We ran ωB97M-V/SMD//B3LYP-D4 with no outer waters on [Sn(C6H5N3)(OH)(H2O)2]+ (solvent: water) (distorted seesaw, singlet, ligand bound by 1 ring N, protonated at ring N; ligand, in any protonation state: benzotriazole) and found that its HOMO level is -9.276 eV, its E_LUMO (possibly a diffuse state) is 0.060 eV, its solvation free energy (continuum model) is -271.1 kJ mol⁻¹ and its dipole moment (origin at the center of mass) is 5.77 D.
When Li2AgIn in F-43m (Fuchs–Sondheimer p = 0, no grain-boundary scattering, averaged over orientations) is calculated with PBEsol + a Boltzmann size-effect model (remark: not checked against measurements; its bulk resistivity comes from a calculation that missed its lab check), the 295 K resistivity of a 5 nm-thick film is 16.3 μΩ-cm, the 295 K resistivity of a 10 nm-thick film is 12.1 μΩ-cm, the 295 K resistivity of a 20 nm-thick film is 9.75 μΩ-cm and the 295 K resistivity of a 50 nm-thick film is 8.34 μΩ-cm.
When O-deficient Y-doped monoclinic ZrO2 (P21/c), 6.25% of cations replaced by Y, 1.56% of O sites vacant to balance the dopant and 1.56% more vacant and uncompensated (zero stress, one Zr30Y2O62 special quasirandom structure (SQS)) is calculated with DFT-r2SCAN (remark: not checked against measurements), the computed energy band gap (counting any defect levels) is 1.8 eV.
When the gas-phase reaction GaCl3(PH3) → GaCl3 + PH3 is calculated with r²SCAN-D4//PBE0-D3(BJ) (remark: this method missed its lab check), the bond strength as the dissociation enthalpy at T = 298 K is 69.7 kJ mol⁻¹.
When lanthanum-doped wurtzite Al0.83Sc0.17N (12.5% of cation sites) (zero stress, single Al34Sc8La6N48 SQS, homogeneous polarization switching via the nonpolar h-BN-like phase) is calculated with r²SCAN+rVV10, the volume per cation site (TS) is 23.28 Å^3, the lattice parameter ratio c/a of the transition-state structure is 1.244 and the computed energy band gap (at the transition state) is 1.9 eV.
We ran optB88-vdW//r²SCAN+rVV10 on an inhibitor layer of 2,2,6,6-tetramethyl-3,5-heptanedione (enol) (bound by Hthd + OH* → C11H19O2* + H2O) on amorphous SiO2 with 4.1 OH/nm² (slab cell with a surface area of 1.45 nm²) (remark: r2SCAN+rVV10 missed its lab check on layers' densities and losses; one patch of a glass that a learned potential made; the full layer is unfavourable at 200 °C and 100 Pa; the slab has a lower form) and found that its saturation coverage θ_sat (filled until no sites remain or further molecules gain over 0.6 eV less than the first) is 1.4 molecules per nm².
We ran PBE0-D3(BJ)//ωB97X-D3(BJ) on the gas-phase dissociative ionization e⁻ + InMe3(thf) → InMe2(thf)⁺ + CH3 + 2 e⁻ (thf: tetrahydrofuran) (remark: not checked against measurements) and found that its 0 K thermochemical threshold energy is 7.53 eV.
When an O atom (bonded to 2 Ga and 1 Zn; 2.81 Å from the defect) at an O vacancy holding two H (charge +2; as one H on metal and a hydroxyl; the missing O was bonded to 1 In and 2 Ga; nearest metals Ga at 1.7 Å, In at 2.2 Å, Ga at 2.5 Å, Zn at 3.0 Å and Ga at 3.5 Å) in amorphous InGaZnO4 with a low mass density of 5.53 g cm⁻³ is calculated with DFT-r2SCAN (remark: not checked against measurements; a learned potential made the glass; without the cell's charged background, about 0.2 eV higher per unit of positive charge; with the core hole its sign may differ), the O 1s XPS binding energy shift (initial-state approximation) referenced to the mean of all O sites in the defect-free film is 0.27 eV and the initial-state O 1s core-level binding energy shift relative to the same atom in the defect-free structure is -0.03 eV.
When yttrium-substituted ZrO2 in the ferroelectric o-phase (Pca21) with a cation doping level of 12.5%, a compensating vacancy concentration of 3.12% of O sites and sequential dopant filling of adjacent (001) cation layers (relaxed lattice, Zr28Y4O62 simulation cell) is calculated with DFT-HSE06 (remark: not checked against measurements; the polar phase is strongly distorted), the computed energy band gap (counting any defect levels) is 5.2 eV.
When an N vacancy in a stack of amorphous Al2O3 sandwiched between TaN(001) electrodes (in the interfacial atomic layer of the electrode at interface 1, 1 Al and 5 Ta nearest neighbours, areal density 8.0×10¹³ cm⁻²) is calculated with LAK (remark: one site in one model; includes a wider rearrangement of the stack; another form of the defect shifts it differently; only its sign was checked against measurements), the electron barrier shift (positive for an increase in effective work function) is 0.03 eV.
We ran harmonic transition-state theory on RPBE//rev-vdW-DF2 on the reaction Mo(CH2CHCH2)Cp(CO)2* + H* → MoCp(CO)2* + CH3CHCH2* on Mo(110) (remark: only an estimate, as no saddle converged) and found that its log₁₀(k1/s⁻¹), forward step, per site with θ = 1 for each adsorbed reactant, T = 200 °C is -2.3, its log₁₀(k1/s⁻¹), forward step, per site with θ = 1 for each adsorbed reactant, T = 300 °C is 0.6, its log₁₀(k1/s⁻¹), forward step, per site with θ = 1 for each adsorbed reactant, T = 400 °C is 2.7 and its log10 of the site-normalized backward rate constant in s⁻¹ at unit coverages, 300 °C is -8.4.
We ran r²SCAN ΔSCF on r²SCAN+rVV10 geometries on an O atom (in CH3O2S; bonded to S, and to Ti of the surface; one of 2 alike) of reacted MeSO3H (split into CH3O2S (on Ti) and OH (on Ti)) on bare (100) face of TiN (adsorbed at an areal density of 0.86/nm²) (remark: not checked against measurements; other products may be lower) and found that its core-level O 1s binding-energy shift (relative to O bonded to S in gaseous MeSO3H, after adding the adsorbate-free surface's work function) is -3.48 eV, its initial-state part of the O 1s shift (relative to O bonded to S in gaseous MeSO3H, after adding the adsorbate-free surface's work function) is -0.70 eV and its final-state (screening) part of the O 1s shift (relative to O bonded to S in gaseous MeSO3H, after adding the adsorbate-free surface's work function) is -2.78 eV.
When S trapped at a vacancy of Si in NiSi in Pnma (S next to 6 Ni and 2 Si, including the vacancy's formation, S taken from S2 gas, removed Si referred to the pure element) is calculated with r²SCAN+rVV10 on rescaled r²SCAN geometries (remark: not checked against measurements), the E_sol (no ZPE) is 0.33 eV and the dissolution energy with r2SCAN zero-point correction is 0.36 eV.
We ran PBEsol + Boltzmann transport with a constant relaxation time on Mg2Rh5GeB2 in P4/mbm (r²SCAN geometry) (remark: the same calculation in r2SCAN missed its lab check on Hall coefficients for a constant mean free path) and found that its low-field Hall coefficient R0 for H ∥ a at T = 295 K is 11.6 ×10⁻¹⁰ m³/C, its ordinary weak-field Hall coefficient at 295 K with the field along the c axis (negative for electron-like carriers) is 7.54 ×10⁻¹⁰ m³/C and its ordinary Hall coefficient R0 in the weak-field limit at 295 K, averaged over directions (negative for electron-like carriers) is 10.2 ×10⁻¹⁰ m³/C.
When a surface Al atom (bonded to F and 3 O; 1.6 Å below the adsorbate-free surface's top heavy atom) beside intact adsorbed aniline on amorphous Al2O3 with a surface fluorine density of 7.2 nm⁻² (adsorbed at an areal density of 0.90/nm²) is calculated with r²SCAN ΔSCF on r²SCAN+rVV10 geometries (remark: its lab check passed, but had no case like this; one small patch, and a learned potential made the glass; the surface is metastable, as it has a lower form; its calibration, in a metal, may not carry over; a bond of the surface opens), the Al 2p3/2 core ionization energy (relative to the vacuum level of the surface with no adsorbate, calibrated using one experimental peak) is 81.11 eV.
When the bcc Ta(110)/CsCl-type NiAl(110) interface (listed from the bottom up, matched at 6:4 surface cells, each crystal's close-packed rows turned from the last one's by 16°) is calculated with PBEsol + Landauer transport (remark: the same calculation in r2SCAN missed its lab check on sharp joins of pure metals; an idealized interface), the Sharvin-corrected specific resistance is 1.03 fΩ m², the ⟨R⟩ for electrons impinging from the bottom Ta lead is 68.3 %, the averaged electron reflection probability from the overlying NiAl side is 46.3 % and the G/A (Landauer) is 0.5536 ×10¹⁵ S/m².
We ran r²SCAN+rVV10 on a Cl atom (bonded to Hf; one of 4 alike) of intact adsorbed HfCl4 on silicon (100) surface (2×1) whose dimers each carry one hydrogen atom and one OH group, with all the groups on the same side of the row (adsorbed at an areal density of 0.85/nm²) and found that its bond length d(Cl-Hf) is 2.37 Å and its z − z(top heavy atom of the adsorbate-free surface) is 1.3 Å.
When the gas-phase dissociative ionization e⁻ + GaH2(OtBu) → GaH(OtBu) + H⁺ + 2 e⁻ is calculated with CCSD(T)//ωB97X-D3(BJ) (remark: not checked against measurements), the 0 K thermochemical threshold energy is 16.98 eV.
We ran PBE0-D3(BJ)//ωB97X-D3(BJ) on the gas-phase oxidative addition Ru(C2H5)Cp(CO) + SiH4 → RuH(C2H5)(SiH3)Cp(CO) (remark: the same calculation in ωB97M-V missed its lab check on activation energies; part of the path wasn't followed, so the barrier may be higher) and found that its Δ‡H at 298 K (singlet PES, referenced to separated reactants) is 48.3 kJ mol⁻¹.
We ran DFT-r2SCAN on the near-interfacial N_Si defect with H incorporated in SiO2-on-Si(001) (2.8 angstroms inside the silicon from interface 1) (remark: one site in one model; includes a wider rearrangement of the stack; not checked against measurements) and found that its hydrogen binding energy (positive when bound, relative to the free atom) for a charge-conserving reaction at q = 0 is 3.13 eV, its H detachment energy to a free atom (electron chemical potential at the Si valence band top, positive if bound) is 3.13 eV, its hydrogen binding energy referenced to the free atom for a Fermi level in the middle of the silicon band gap (positive when bound) is 3.08 eV and its hydrogen binding energy referenced to the free atom for a Fermi level at the silicon conduction band edge (positive when bound) is 2.70 eV.
We ran DFT-PBEsol on polar orthorhombic Hf0.75Zr0.25O2 (space group Pca2₁) (zero external stress, single Hf24Zr8O64 SQS cell, concerted ferroelectric switching by O migration across the cation layers via Pbcm) (remark: the same calculation in r2SCAN+rVV10 missed its lab check; real films switch at far lower fields) and found that its Ec,int from the path's maximum slope, forward direction is 16.9 MV/cm and its intrinsic coercive field from the maximum slope of the switching path, backward is 17.1 MV/cm.
When the (100) boundary between ferroelectric domains with polarizations 180° apart in tetragonal PbTi0.667Hf0.333O3 (random solid solution, one 180-site model) is calculated with PBEsol on r²SCAN+rVV10 geometries (remark: not checked against measurements; the walls aren't all flat), the domain wall energy density is 116 mJ/m².
We ran ωB97M-V//ωB97X-D3(BJ) on the gas-phase dissociation InMeCl2 → InCl2 + CH3 (remark: not checked against measurements) and found that its 0 K bond dissociation energy is 2.71 eV.
We ran scalar-relativistic r²SCAN on an isolated neutral V–Co atom pair (lowest state identified, spin-unrestricted SCF) and found that its difference between the numbers of majority- and minority-spin electrons at 0.7 Å is 2, its difference between the numbers of majority- and minority-spin electrons at 0.8 Å is 2, its difference between the numbers of majority- and minority-spin electrons at 0.9 Å is 2, its difference between the numbers of majority- and minority-spin electrons at 1 Å is 2, its difference between the numbers of majority- and minority-spin electrons at 1.1 Å is 2 and its difference between the numbers of majority- and minority-spin electrons at 1.2 Å is 2.